Calculated properties

Compound; Case; Method; Remark; Result
a-InGaZnO4 (low density, 5.24 g/cc); Ga atom (bonded to 4 O at 1.82 to 1.89 Å) (the higher in coupling of 2 such), no defects, quench #4; r2SCAN with semicore states; "such values missed their lab check; a learned potential made the glass"; gallium-71 quadrupolar coupling C_Q 15.6 MHz
gaseous MgMe(OH); name: hydroxo(methyl)magnesium; CCSD(T)//ωB97X-D3(BJ); not checked against measurements; "ionisation energy (vertical) 9.74 eV; adiabatic ionization energy 8.96 eV; EA_ad 0.15 eV; vertical detachment energy of the anion 0.61 eV"